First-principles data

Calculations on *IrI₃ → *IrI₂ + *I on the Al/Ir-terminated IrAl(110) facet with optB88-vdW//rev-vdW-DF2 (remark: this method puts whole depositions too far uphill) yield a reaction energy (each species adsorbed separately) of -0.41 eV.
With rev-vdW-DF2//r2SCAN+rVV10, we obtain for the etch step (*NH)2(*O)SiF + H(g) → (*NH)(*O)SiHF + *NH• (H• breaking the Si-N back bond, from the Si side; NH in place of two of the site's O neighbours) on hydroxylated (101) surface of α-cristobalite SiO₂ with 4.9 single silanol groups nm⁻² (1.63 nm² surface cell) (remark: not checked against measurements; the product is barely a minimum) a reaction energy (from the separated reactants to the product) of 1.08 eV.
With PBE0-D3(BJ) on r2SCAN+rVV10 geometries, we obtain for the reaction Si-O + H2 → Si-H + H-O of one molecule with one Si-O bond in HfSiO₄ in non-crystalline form (one site chosen for a low-lying TS, bond length 1.62 Å, attacked Si neighbors: 4 O, leaving O neighbors: 1 Si + 2 Hf, angles to the bond: 98°, 155°) (remark: the same calculation in r2SCAN+rVV10 missed its lab check on reaction energies; a learned potential made the glass; other bonds change too; the search is unsure in glasses with a metal; the attacked bond doesn't fully break) a reaction energy (from the free gas and the empty glass, negative if favourable) of 0.65 eV.
With RPBE//rev-vdW-DF2, we obtain for the reaction HN(CH3)2* → N(CH3)2* + H* on Si-terminated TaSi2(10-12) (remark: not checked against measurements) a reaction energy (each species adsorbed separately) of -0.09 eV.
Calculations on the H-transfer step from adsorbed CH₃CH₂CH₂ to the Ru(101̄1) surface, CH₃CH₂CH₂* → CH₃CH₂CH* + H* with r2SCAN+rVV10//rev-vdW-DF2 (remark: not checked against measurements) yield a reaction energy (each species adsorbed separately) of -0.51 eV.
Calculations on SiBr₃Cl* → SiBr₂Cl* + Br* on the Si-terminated Mo₃Si(110) surface with RPBE//rev-vdW-DF2 (remark: not checked against measurements) yield a reaction energy (each species adsorbed separately) of -1.30 eV.
With rev-vdW-DF2, we obtain for the reaction WOCl₄* + Si* → WOCl₃* + SiCl* on Si-terminated tetragonal WSi₂(112) (remark: this method puts whole depositions too far uphill; the surface itself rearranges) a reaction energy (each species adsorbed separately) of -0.62 eV.
Calculations on the reaction Mo(CO)6 → Mo(CO)5* + CO at a full inhibitor layer of methanesulfonic acid (bound by MeSO3H + OH* → CH3SO3* + H2O; 3.6 per nm²) on amorphous Al₂O₃ with 7.2×10¹⁴ OH/cm² (1.11 nm² supercell) with ωB97M-V//r2SCAN+rVV10 (remark: not checked against measurements; one patch of a glass that a learned potential made; the slab has a lower form) yield a reaction energy (from the separated reactants to the adsorbed products) of 1.50 eV and a reaction energy (from the separated reactants to the separated products) of 1.63 eV.
With r2SCAN+rVV10//rev-vdW-DF2, we obtain for the reaction Ta(N(CH3)2)3(NH2)* → Ta(N(CH3)2)2(NH2)* + N(CH3)2* on N-terminated ε-TaN(10-11) (remark: this method puts whole depositions too far uphill) a reaction energy (each species adsorbed separately) of -0.44 eV.
With r2SCAN+rVV10, we obtain for the reaction MoCl5 → MoCl4* + Cl* at a full inhibitor layer of CF3COOH (bound by CF3COOH → C2OF3* + O* + ½ H2; 3.9 per nm²) on bare molybdenum(110) (1.54 nm² supercell) (remark: not checked against measurements; a product has no bond to the surface, and might desorb; the inhibitors move aside, over an unknown barrier) a reaction energy (from the separated reactants to the adsorbed products) of -1.77 eV.
Calculations on the reaction dmap* → CH3N(CH3)CH2C(CH3)O* + H* on Ni(111) (dmap: 1-dimethylamino-2-propoxide) with rev-vdW-DF2 (remark: not checked against measurements) yield a reaction energy (each species adsorbed separately) of 0.16 eV.
Calculations on SiF₃I* → SiF₃* + I* on the Ni/Si-terminated NiSi(010) surface (lattice parameters b < a < c) with RPBE//rev-vdW-DF2 (remark: not checked against measurements) yield a reaction energy (each species adsorbed separately) of -1.02 eV.
Calculations on the reaction N-H* + MoO2Br2 → N-MoOBr2(OH)* on amorphous Si3N4 with 4.3 NH2 and 4.3 NH per nm² (1.16 nm² cell) with HSE06-D3(BJ)//r2SCAN+rVV10 (remark: not checked against measurements; its edge-sharing tetrahedra may be unusually reactive; one patch of a glass that a learned potential made; the product is barely a minimum; the slab has a lower form) yield a reaction energy (from the separated reactants to the adsorbed products) of -1.09 eV.
Calculations on the reaction Si-H* + Ru(dmpd)2 → Si-Ru(dmpd)* + Hdmpd (with further changes of bonds; Ru(dmpd)2 = bis(2,4-dimethylpentadienyl)ruthenium) on Si(100)-(2×1), with one H on each dimer atom (1.18 nm² cell) with rev-vdW-DF2//r2SCAN+rVV10 (remark: not checked against measurements) yield a reaction energy (from the separated reactants to the adsorbed products) of -0.50 eV.
Calculations on the etch step *OH + *OH → *O + H2O(g) (H2O forming from OH and a neighbouring OH; once the site has reacted with 2 HCl) on clean NiO(100) surface (1.38 nm² surface cell) with RPBE//r2SCAN+rVV10 (remark: not checked against measurements; no Hubbard U; other bonds change too; the initial surface may have a lower form) yield a reaction energy (to the separated products, at the best site found) of 0.15 eV.
Calculations on the TiF* → Ti* + F* step on the mixed Si–Ti-terminated Ti₅Si₃(0001) slab with optB88-vdW//rev-vdW-DF2 (remark: this method puts whole depositions too far uphill; the program warned about an electronic state) yield a reaction energy (each species adsorbed separately) of -0.29 eV.
Calculations on *AlFI → *AlI + *F on the Al/Ni-terminated NiAl(110) facet with r2SCAN+rVV10//rev-vdW-DF2 (remark: this method puts whole depositions too far uphill) yield a reaction energy (each species adsorbed separately) of 0.84 eV.
With HSE06-D3(BJ)//r2SCAN+rVV10, we obtain for the reaction O-H* + HfCl4 → O-HfCl3* + HCl at a full inhibitor layer of butylphosphonic acid (bound by BuPO3H2 + OH* → PC4H10O3* + H2O; 3.4 per nm²) on amorphous TiO₂ with 4.1×10¹⁴ OH/cm² (1.46 nm² supercell) (remark: not checked against measurements; a surface atom is drawn up, over an unknown barrier; one patch of a glass that a learned potential made; other bonds change too) a reaction energy (from the separated reactants to the separated products) of 0.85 eV.
With HSE06-D3(BJ)//r2SCAN+rVV10, we obtain for the reaction N-H* + HfCp(NMe2)3 → N-Hf(NMe2)3* + CpH (HfCp(NMe2)3 = (cyclopentadienyl)tris(dimethylamido)hafnium) on AlN(0001) with a mixed 3:1 NH₂:NH₃ termination, one group on every top Al atom (1.00 nm² supercell) (remark: not checked against measurements; the polar slab has an unscreened field) a reaction energy (from the separated reactants to the separated products, with the surface annealed) of 0.37 eV.
With r2SCAN+rVV10, we obtain for the reaction MoO2Cl2 → MoO2Cl* + Cl* at a full inhibitor layer of bis(dimethylamino)dimethylsilane (bound by SiMe2(NMe2)2 → SiC4H12N* + C2H6N*; 1.3 per nm²), less one molecule per cell, on bare tungsten(110) (1.48 nm² supercell) (remark: not checked against measurements) a reaction energy (from the separated reactants to the adsorbed products) of -5.58 eV.
Calculations on the conversion of adsorbed CH₃C(O)CHCCHCH and adsorbed oxygen into adsorbed CH₃C(O)CHCCHC and adsorbed OH on Ir(111) with rev-vdW-DF2 (remark: not checked against measurements) yield a reaction energy (each species adsorbed separately) of 0.30 eV.
Calculations on the reaction 2 NH* → NH2* + N* on N/Ti-terminated TiN(100) with r2SCAN+rVV10//rev-vdW-DF2 (remark: not checked against measurements) yield a reaction energy (each species adsorbed separately) of 0.46 eV.
With RPBE//rev-vdW-DF2, we obtain for the reaction between surface-bound IrF₆ and SiH₃ yielding IrF₅ and SiH₃F adsorbates on the Si-terminated (011) face of IrSi (axes chosen so that b < a < c) (remark: this method puts whole depositions too far uphill) a reaction energy (each species adsorbed separately) of -0.78 eV.
With r2SCAN+rVV10, we obtain for the reaction Al-O + NH3 → Al-NH2 + H-O of one molecule with one Al-O bond in HfAl₂O₅ in non-crystalline form (lowest value found among bonds of this type) (remark: this method missed its lab check on reaction energies; a learned potential made the glass; the search is unsure in glasses with a metal; includes a lasting rearrangement of the glass) a reaction energy (from the free gas and the empty glass, negative if favourable) of -0.12 eV.
Calculations on Al(N(CH₃)₂)Br₂* → AlBr₂* + N(CH₃)₂* on the Al-terminated γ-TiAl(110) surface with optB88-vdW//rev-vdW-DF2 (remark: this method puts whole depositions too far uphill) yield a reaction energy (each species adsorbed separately) of 0.35 eV.
With optB88-vdW//r2SCAN+rVV10, we obtain for the reaction O-H* + HfCp(NMe2)3 → O-Hf(C5H5)(NMe2)2* + HNMe2 (HfCp(NMe2)3 = (cyclopentadienyl)tris(dimethylamido)hafnium) at a full inhibitor layer of 3-hexyne (bound by hexyne + H* → C6H11*; 2.5 per nm²), less one molecule per cell, on amorphous HfO2 with 6.7 OH per nm² (1.19 nm² cell) (remark: not checked against measurements; a spectator ligand has slipped on or left its metal; one patch of a glass that a learned potential made) a reaction energy (from the separated reactants to the adsorbed products) of -1.29 eV.
Calculations on the etch step (*Ge)2(*GeF)SiF + F(g) → (*Ge)2SiF2 + *GeF• (F• breaking the Si-Ge dimer bond, from the Si side) on Si0.5Ge0.5(100)-(2×1), with one F on each dimer atom (at a site where one Si atom starts bonded to F at 1.59, Ge at 2.38, Ge at 2.39, Ge at 2.46 Å, 1.22 nm² cell) with rev-vdW-DF2//r2SCAN+rVV10 (remark: not checked against measurements; one random arrangement of the alloy) yield a reaction energy (from the separated reactants to the product) of -4.59 eV.
Calculations on H₂O* → OH* + H* on the Si-terminated Mo₅Si₃(110) surface with r2SCAN+rVV10//rev-vdW-DF2 (remark: not checked against measurements) yield a reaction energy (each species adsorbed separately) of -1.14 eV.
Calculations on BHOC(CH₃)(CHC(CH₃)(O))* → acac* + BH* on Cu(111) (acac: acetylacetonate) with optB88-vdW//rev-vdW-DF2 (remark: not checked against measurements) yield a reaction energy (each species adsorbed separately) of 0.77 eV.
Calculations on the reaction cyclo[CH(SiH)CHCHCHCH]* → (Cp)* + SiH* on Ni-terminated δ-Ni2Si(100) (axes b < a < c) with RPBE//rev-vdW-DF2 (remark: not checked against measurements) yield a reaction energy (each species adsorbed separately) of 0.11 eV.
Calculations on the reaction MoCl5 → MoCl4* + Cl* at a full inhibitor layer of acetylacetone (enol) (bound by Hacac → C5H7O2* + ½ H2; 2.7 per nm²) on bare cobalt(0001) (1.47 nm² supercell) with rev-vdW-DF2//r2SCAN+rVV10 (remark: not checked against measurements; a product has no bond to the surface, and might desorb) yield a reaction energy (from the separated reactants to the adsorbed products) of -1.13 eV.
With RPBE//rev-vdW-DF2, we obtain for the reaction Si2H6* → SiH3SiH2* + H* on Si-terminated tetragonal MoSi2(112) precovered with 12.1 O per nm² (1.24 nm² cell) (remark: not checked against measurements; the surface itself rearranges; the layer has a lower arrangement that the search missed; may include a further rebuilding of the surface) a reaction energy (each species adsorbed separately) of -0.04 eV.